Crystal & Space group & Theory & Energy per atom referenced to the C2221 structure [meV atom⁻¹] \\
\hline
SiO2 & P6222 & GGA-PBEsol & 6.49 \\